DFT results

Within r2SCAN, the Sc-Os-Ga compound Sc2OsGa in P4/mmm is found to have a shear modulus of 72 GPa and a Young's modulus of 179 GPa.
Within r2SCAN+rVV10, Br12Mg7Te in R-3 is found to have a shear modulus of 17 GPa and a Young's modulus of 42 GPa.